First-principles data

compound; space group; functional; calculated band-gap energy [eV]
Ba₂MgTe₂Cl₂; I4/mmm, no. 139; HSE06; 2.18